Calculated properties

Calculations on Ti-substituted HfO<sub>2</sub> with the tetragonal P42/nmc structure and an Ti cation fraction of 6.25% (clamped to the polar phase's (001) plane at -3% biaxial strain, in its own lowest orientation, one quasi-random Hf30Ti2O64 cell) with DFT-r2SCAN (remark: not checked against measurements; the tetragonal cell is distorted, and is tetragonal only on average) yield a mean optical permittivity of 4.76.

With DFT-r2SCAN, we obtain for Sr-doped tetragonal (P42/nmc) ZrO<sub>2</sub> with Sr on 6.25% of cation sites and compensating vacancies on 3.12% of O sites (clamped to the polar phase's (111) plane at 0% biaxial strain, in its own lowest orientation, one quasi-random Zr30Sr2O62 cell) (remark: not checked against measurements) a mean optical permittivity of 4.95.

With DFT-PBEsol, we obtain for monoclinic (P21/c) Hf0.5Zr0.5O2 with Y on 12.5% of the cation sites and Nb on 12.5% of the cation sites (stress-free, one quasi-random Hf12Zr12Y4Nb4O64 cell) (remark: not checked against measurements) a mean optical permittivity of 5.27.

Calculations on monoclinic HfO<sub>2</sub>, space group P21/c, with Ce substituted on 9.38% of the cation sublattice (stress-free, one quasi-random Hf29Ce3O64 cell) with DFT (LDA) (remark: not checked against measurements) yield a mean optical permittivity of 5.22.

With DFT-HSE06, we obtain for tetragonal HfO<sub>2</sub>:In,Nb (P42/nmc, 3.12% In and 3.12% Nb relative to all cations) (stress-free, one quasi-random Hf30InNbO64 cell) (remark: not checked against measurements; the tetragonal cell is distorted, and is tetragonal only on average) a mean optical permittivity of 4.46.

Calculations on polar orthorhombic (Pca21) Hf0.5Zr0.5O2 with Gd on 3.12% of the cation sites, Sc on 3.12% of the cation sites and compensating vacancies on 1.56% of the O sites (stress-free, one quasi-random Hf15Zr15GdScO63 cell) with r2SCAN+rVV10 (remark: not checked against measurements) yield a mean optical permittivity of 4.85.

Calculations on Ga-doped tetragonal (P42/nmc) ZrO<sub>2</sub> with Ga on 6.25% of cation sites and compensating vacancies on 1.56% of O sites (clamped to the polar phase's (001) plane at 0% biaxial strain, in its own lowest orientation, one quasi-random Zr30Ga2O63 cell) with DFT (LDA) (remark: not checked against measurements) yield a mean optical permittivity of 5.45.

With r2SCAN+rVV10, we obtain for tetragonal (P42/nmc) ZrO2 with Al on 6.25% of the cation sites and compensating vacancies on 1.56% of the O sites (clamped to the polar phase's (001) plane at -3% biaxial strain, in its own lowest orientation, one quasi-random Zr30Al2O63 cell) (remark: not checked against measurements) a mean optical permittivity of 4.96.

With DFT (LDA), we obtain for polar orthorhombic (Pca21) Hf0.5Zr0.5O2 with Bi on 12.5% of the cation sites and compensating vacancies on 3.12% of the O sites (stress-free, one quasi-random Hf14Zr14Bi4O62 cell) (remark: not checked against measurements) a mean optical permittivity of 5.55.

With r2SCAN+rVV10, we obtain for tetragonal (P42/nmc) HfO2 with Be on 3.12% of the cation sites and compensating vacancies on 1.56% of the O sites (clamped to the polar phase's (001) plane at -2% biaxial strain, in its own lowest orientation, one quasi-random Hf31BeO63 cell) (remark: not checked against measurements; the tetragonal cell is distorted, and is tetragonal only on average) a mean optical permittivity of 4.68.

With DFT-r2SCAN, we obtain for polar o-ZrO<sub>2</sub> with 9.38% of the cations replaced by Cd and 4.69% of the O sites left vacant as compensation (stress-free, one quasi-random Zr29Cd3O61 cell) (remark: not checked against measurements; the polar phase is strongly distorted) a mean optical permittivity of 4.92.

With DFT-PBEsol, we obtain for aluminum–germanium co-doped tetragonal Hf<sub>0.5</sub>Zr<sub>0.5</sub>O<sub>2</sub> (P42/nmc), on 6.25% and 3.12% of cation sites respectively, with 1.56% of O sites vacant as compensation (stress-free, one quasi-random Zr15Hf14Al2GeO63 cell) (remark: not checked against measurements; the tetragonal cell is distorted, and is tetragonal only on average) a mean optical permittivity of 5.17.

Calculations on t-phase ZrO<sub>2</sub> (P42/nmc) with 6.25 cation % La filled layer by layer into adjacent cation planes stacked along [010] of the polar phase and compensating vacancies at 1.56% of the O positions (stress-free, Zr30La2O63 cell) with DFT-r2SCAN (remark: not checked against measurements; the tetragonal cell is distorted, and is tetragonal only on average) yield a mean optical permittivity of 5.02.

Calculations on Y-doped t-HfO<sub>2</sub> (P42/nmc, 12.5% cation substitution, 3.12% of O sites vacant for charge compensation, dopants filling successive cation planes normal to the polar-phase c axis) (stress-free, Hf28Y4O62 cell) with DFT-r2SCAN (remark: not checked against measurements; the tetragonal cell is distorted, and is tetragonal only on average) yield a mean optical permittivity of 4.59.

Calculations on tetragonal P42/nmc ZrO<sub>2</sub> with La substituting 3.12% of the cation sites and Cl substituting 1.56% of the anion sites (stress-free, one quasi-random Zr31LaO63Cl cell) with DFT-HSE06 (remark: not checked against measurements; the tetragonal cell is distorted, and is tetragonal only on average) yield a mean optical permittivity of 4.59.

Calculations on tetragonal (P42/nmc) Hf0.5Zr0.5O2 with La on 12.5% of the cation sites and W on 6.25% of the cation sites (stress-free, one quasi-random Hf13Zr13La4W2O64 cell) with DFT-PBEsol (remark: not checked against measurements; the tetragonal cell is distorted, and is tetragonal only on average) yield a mean optical permittivity of 5.32.

With r2SCAN+rVV10, we obtain for Hf<sub>0.5</sub>Zr<sub>0.5</sub>O<sub>2</sub>:Ga (18.8 cat%) in the monoclinic P21/c phase with compensating V_O on 4.69% of sites (stress-free, one quasi-random Hf13Zr13Ga6O61 cell) (remark: not checked against measurements; the cell is held, and may deform if free) a mean optical permittivity of 4.53.

Calculations on aluminum–gadolinium co-doped tetragonal HfO<sub>2</sub> (P42/nmc), on 3.12% and 3.12% of cation sites respectively, with 1.56% of O sites vacant as compensation (stress-free, one quasi-random Hf30AlGdO63 cell) with DFT (LDA) (remark: not checked against measurements; the tetragonal cell is distorted, and is tetragonal only on average) yield a mean optical permittivity of 5.07.

Calculations on Sr-doped tetragonal (P42/nmc) Hf<sub>0.5</sub>Zr<sub>0.5</sub>O<sub>2</sub> with Sr on 6.25% of cation sites and compensating vacancies on 3.12% of O sites (clamped to the polar phase's (001) plane at -2% biaxial strain, in its own lowest orientation, one quasi-random Hf15Zr15Sr2O62 cell) with DFT-r2SCAN (remark: not checked against measurements; the tetragonal cell is distorted, and is tetragonal only on average) yield a mean optical permittivity of 4.77.

Calculations on Ba-doped tetragonal (P42/nmc) HfO<sub>2</sub> with Ba on 6.25% of cation sites and compensating vacancies on 3.12% of O sites (stress-free, one quasi-random Hf30Ba2O62 cell) with r2SCAN+rVV10 (remark: not checked against measurements; the tetragonal cell is distorted, and is tetragonal only on average) yield a mean optical permittivity of 4.67.

With DFT-r2SCAN, we obtain for monoclinic (P21/c) HfO2 with V on 12.5% of the cation sites and compensating vacancies on 3.12% of the cation sites (stress-free, one quasi-random Hf27V4O64 cell) (remark: not checked against measurements) a mean optical permittivity of 4.82.

With DFT-r2SCAN, we obtain for P21/c HfO<sub>2</sub> co-doped with 6.25% La and 3.12% Ce on the cation sublattice, charge-compensated by vacancies on 1.56% of O sites (stress-free, one quasi-random Hf29La2CeO63 cell) (remark: not checked against measurements) a mean optical permittivity of 4.62.

With DFT-r2SCAN, we obtain for Mg-doped tetragonal (P42/nmc) ZrO<sub>2</sub> with Mg on 6.25% of cation sites and compensating vacancies on 3.12% of O sites (clamped to the polar phase's (001) plane at -2% biaxial strain, in its own lowest orientation, one quasi-random Zr30Mg2O62 cell) (remark: not checked against measurements) a mean optical permittivity of 4.92.

With DFT-r2SCAN, we obtain for Sr-doped tetragonal (P42/nmc) HfO<sub>2</sub> with Sr on 6.25% of cation sites and compensating vacancies on 3.12% of O sites (clamped to the polar phase's (001) plane at 0% biaxial strain, in its own lowest orientation, one quasi-random Hf30Sr2O62 cell) (remark: not checked against measurements; the tetragonal cell is distorted, and is tetragonal only on average) a mean optical permittivity of 4.60.

Calculations on Fe-doped tetragonal (P42/nmc) Hf<sub>0.5</sub>Zr<sub>0.5</sub>O<sub>2</sub> with Fe on 6.25% of cation sites and compensating vacancies on 1.56% of O sites (stress-free, one quasi-random Hf15Zr15Fe2O63 cell) with DFT-PBEsol (remark: not checked against measurements; the cell is held, and may deform if free) yield a mean optical permittivity of 5.49.

Calculations on gadolinium–cerium co-doped tetragonal Hf<sub>0.5</sub>Zr<sub>0.5</sub>O<sub>2</sub> (P42/nmc), on 12.5% and 6.25% of cation sites respectively, with 3.12% of O sites vacant as compensation (stress-free, one quasi-random Hf13Zr13Gd4Ce2O62 cell) with r2SCAN+rVV10 (remark: not checked against measurements; the tetragonal cell is distorted, and is tetragonal only on average; nearer to cubic than to tetragonal) yield a mean optical permittivity of 4.96.

With DFT-PBEsol, we obtain for tetragonal (P42/nmc) ZrO2 with Ba on 3.12% of the cation sites and compensating vacancies on 1.56% of the O sites (clamped to the polar phase's (111) plane at +1% biaxial strain, in its own lowest orientation, one quasi-random Zr31BaO63 cell) (remark: not checked against measurements; the tetragonal cell is distorted, and is tetragonal only on average) a mean optical permittivity of 5.50.

With DFT (LDA), we obtain for polar orthorhombic (Pca21) HfO2 with La on 6.25% of the cation sites and Ta on 6.25% of the cation sites (stress-free, one quasi-random Hf28La2Ta2O64 cell) (remark: not checked against measurements) a mean optical permittivity of 5.23.

Calculations on Ga-doped tetragonal (P42/nmc) Hf<sub>0.5</sub>Zr<sub>0.5</sub>O<sub>2</sub> with Ga on 6.25% of cation sites and compensating vacancies on 1.56% of O sites (clamped to the polar phase's (111) plane at +2% biaxial strain, in its own lowest orientation, one quasi-random Hf15Zr15Ga2O63 cell) with DFT-r2SCAN (remark: not checked against measurements; the tetragonal cell is distorted, and is tetragonal only on average) yield a mean optical permittivity of 4.78.

With DFT-r2SCAN, we obtain for tetragonal Hf<sub>0.5</sub>Zr<sub>0.5</sub>O<sub>2</sub>:Y,Ta (P42/nmc, 6.25% Y and 6.25% Ta relative to all cations) (clamped to the polar phase's (001) plane at -2% biaxial strain, in its own lowest orientation, one quasi-random Hf14Zr14Y2Ta2O64 cell) (remark: not checked against measurements; the tetragonal cell is distorted, and is tetragonal only on average) a mean optical permittivity of 4.80.

Calculations on (Al, Nb) co-doped monoclinic Hf<sub>0.5</sub>Zr<sub>0.5</sub>O<sub>2</sub> (P21/c) with 12.5% Al and 12.5% Nb on the cation sites (stress-free, one quasi-random Hf12Zr12Al4Nb4O64 cell) with DFT-PBEsol (remark: not checked against measurements) yield a mean optical permittivity of 5.21.

With r2SCAN+rVV10, we obtain for Ga-doped tetragonal (P42/nmc) Hf<sub>0.75</sub>Zr<sub>0.25</sub>O<sub>2</sub> with Ga on 6.25% of cation sites and compensating vacancies on 1.56% of O sites (stress-free, one quasi-random Hf23Zr7Ga2O63 cell) (remark: not checked against measurements; the tetragonal cell is distorted, and is tetragonal only on average; the cell is held, and may deform if free) a mean optical permittivity of 4.76.